{"compound": "dissociation of gaseous BF2I⁺ into BF2 and I⁺", "method": "ωB97M-V//ωB97X-D3(BJ)", "remark": "not checked against measurements", "dissociation energy D_0 [eV]": 3.74}
{"compound": "the reaction N2O* → N2* + O* on Ru(0001)", "method": "harmonic transition-state theory on optB88-vdW//rev-vdW-DF2", "remark": "the same calculation in rev-vdW-DF2 missed its lab check on barriers", "log10(k1/s⁻¹), forward step, T = 200 °C": 12.1, "log10(k1/s⁻¹), forward step, T = 300 °C": 12.2, "log10(k1/s⁻¹), forward step, T = 400 °C": 12.2, "lg(k_rev/s⁻¹) at 300 °C, site-normalised, unit coverages": -14.4, "base-10 logarithm of the reactive sticking coefficient at 300 °C": 0.0}
{"compound": "diamond-cubic Ge", "system": "vacancy, at the measured lattice, charge -1, spin 1/2, about Cs symmetry, nucleus: Ge with 3 Ge at 2.51 to 2.53 Å, 3.35 Å from the atom with the most spin", "method": "DD-PBE0 on HSE06 geometries", "remark": "probably depends on the cell's size; sensitive to the k-mesh", "spin density integrated over the atom's Voronoi cell [electrons]": 0.010}
{"compound": "non-crystalline In–Ga–Zn oxide with [In]:[Ga]:[Zn] = 1:1:4", "system": "O atom (neighbours In at 2.05 Å (which has 4 O), In at 2.25 Å (6 O), In at 2.27 Å (6 O), Zn at 2.28 Å (4 O); 1.96 Å from the defect) at an O vacancy (charge +2; the missing O was bonded to 1 In and 3 Zn; nearest metals Zn at 1.9 Å, Zn at 2.1 Å, In at 2.2 Å, Zn at 2.5 Å and Zn at 3.6 Å), broadened by 1 eV, energy scale aligned to the experimental peak of ZnO", "method": "LAK with a full core hole on r²SCAN geometries", "remark": "not checked against measurements; a learned potential made the glass", "O K-edge absorption cross section at the 1st of 3 peaks [Mb]": 0.98, "oxygen K-edge photoabsorption cross section at peak 2 of 3 [Mb]": 0.88, "O K-edge XAS peak height (absolute cross section, 3rd of 3 peaks) [Mb]": 0.60}
{"compound": "(111)-oriented fcc Cu/fcc Ir bimetallic interface", "system": "bottom-up sequence, lattice matching 16:13 (surface cells), largest strain 1.6%, in-plane rotation of close-packed rows 14° per successive crystal", "method": "RPBE", "remark": "the same calculation in r2SCAN missed its lab check; an idealized interface", "Wa for Ir over Cu [J m⁻²]": 2.73}
{"compound": "t-Hf0.5Zr0.5O2 (space group P42/nmc) co-doped with 6.25% Al and 3.12% Si on cation sites plus 1.56% compensating V_O per O site", "system": "cell and ions relaxed to zero stress, single Zr15Hf14Al2SiO63 SQS cell", "method": "r²SCAN+rVV10", "remark": "not checked against measurements; the tetragonal cell is distorted, and is tetragonal only on average", "pseudocubic lattice parameter, shortest axis [Å]": 5.040, "bpc (apc ≤ bpc ≤ cpc) [Å]": 5.061, "longest pseudocubic axis [Å]": 5.197}
{"compound": "loss of chlorine from SiCl3N(C(CH3)(NCH3))(CH3)* to form SiCl2N(C(CH3)(NCH3))(CH3)* and Cl* on the Si-terminated (111) facet of NiSi2", "method": "harmonic transition-state theory on r²SCAN+rVV10//rev-vdW-DF2", "remark": "the same calculation in rev-vdW-DF2 missed its lab check on barriers; a lower, chelated state may have been missed; the saddle is mainly another motion than the bond's breaking", "log10(k1/s⁻¹), forward step, T = 200 °C": 8.8, "log10(k1/s⁻¹), forward step, T = 300 °C": 9.4, "log10(k1/s⁻¹), forward step, T = 400 °C": 9.8}
{"compound": "beta-Si3N4", "system": "Y dopant on a Si site, N↑ − N↓ equivalent to 1 μB at q = -2 and 0 μB at q = -3, higher-lying local minimum at q = -2", "method": "DD-r²SCAN", "remark": "one charge is never the lowest (negative U)", "(-2/-3) triple acceptor level above the valence band [eV]": 5.65, "(-2/-3) triple acceptor level below the conduction band [eV]": 1.30}
{"compound": "near-interface oxygen vacancy in a-SiO2/a-InGaZnO4", "system": "layer: amorphous InGaZnO4, distance from interface 2: 3.1 Å, bonded atoms: 1 Ga + 1 In + 1 Zn", "method": "HISS", "remark": "one site in one model; a metastable level in HSE06; the glass itself may hold the carrier; not converged with the cell's size; a lower structure may be missing; the same calculation in HSE06 missed its lab check", "defect level (+2/+1) above EV of a-InGaZnO4 [eV]": 3.05}
{"compound": "amorphous phase of Ti36Al54C10", "system": "quenched from the melt", "method": "LDA on PBEsol geometries", "remark": "some light atoms bonded to each other; a learned potential made the glass", "DOS(EF) [states/(eV atom)]": 0.63}
{"compound": "Si-I", "system": "Re interstitial, charge -1, spin 1, about Td symmetry, nucleus: Si with 4 Si at 2.31 to 2.39 Å and 1 Re at 2.46 Å, 2.46 Å from the atom with the most spin, mean of 4 alike", "method": "r²SCAN on HSE06 geometries", "remark": "sensitive to the k-mesh", "spin density integrated over the atom's Voronoi cell [electrons]": 0.159}
{"compound": "CH3CH2CH2CH* on Si-terminated TiSi2(021) (C49 phase, cell with a < c < b)", "method": "rev-vdW-DF2", "minimum adsorbate–surface C–Si distance [Å]": 1.85, "minimum adsorbate–surface C–Ti distance [Å]": 2.23, "r_max(C–C), adsorbate-internal bonds [Å]": 1.54}
{"compound": "Ir(111), with a quarter layer of O in fcc hollows (2×2)", "system": "C atom (bonded to H, 2 C and Ir, and to Ir of the surface) of intact adsorbed (1,3-cyclohexadiene)(methylcyclopentadienyl)iridium, coverage 0.98 per nm²", "method": "r²SCAN ΔSCF on r²SCAN+rVV10 geometries", "remark": "its lab check passed, but had no case like this", "C 1s core-level binding energy relative to EF (calibrated against one experimental peak) [eV]": 285.01}
{"compound": "S in place of one Cu atom 3.7 Å below the Cu(110) surface", "method": "r²SCAN+rVV10 on rescaled rev-vdW-DF2 geometries", "remark": "the same calculation in rev-vdW-DF2 missed its lab check on pure metals", "energy to replace one copper atom with sulfur, using gaseous H2S minus H2 as the source and solid copper as the sink [eV]": 0.77}
{"compound": "In(CH3)3 + SiH2I2 → In(CH3)2I + SiH2ICH3 (gas-phase ligand exchange)", "method": "CCSD(T)//ωB97X-D3(BJ)", "remark": "not checked against measurements; its basis overbinds saddles with such heavy atoms, so the barrier is probably too low", "activation enthalpy at 298 K relative to the separated reactants on the singlet surface [kJ mol⁻¹]": 57.1}
{"compound": "monoclinic ZnGaInO4", "space_group": "P2/m, No. 10", "system": "complex formed by a vacancy on the Zn sublattice and a Sn dopant on a Ga site, Ga and Zn ordered in rows, charge 0, spin 1/2, about C1 symmetry, nucleus: In with 6 O at 2.13 to 2.22 Å, 2.22 Å from the atom with the most spin, the lower in isotropic coupling's size of 2 such", "method": "HSE06 hybrid DFT", "remark": "this charge is never the stable one; the isotropic part lacks core polarization", "¹¹⁵In isotropic hyperfine constant [MHz]": -171, "¹¹⁵In dipolar hyperfine coupling T (A∥ = A_iso + 2T) [MHz]": 1.25}